Simulation summary

## free-standing 2H-WSe<sub>2</sub> monolayer with As at the Se site
dielectric-dependent range-separated hybrid r2SCAN results
most stable charge with Fermi level in mid gap: -1 e
highest stable charge: 0.00 e
lowest stable charge: -1 e

## Cl on S's site beside a vacancy of S across the layer in free-standing monolayer 2H-WS<sub>2</sub>
r2SCAN+rVV10 results
most stable charge with Fermi level in mid gap: 0.00 e

## free-standing 2H-MoS<sub>2</sub> monolayer with Se at the S site
rev-vdW-DF2 results
most stable charge with Fermi level in mid gap: 0.00 e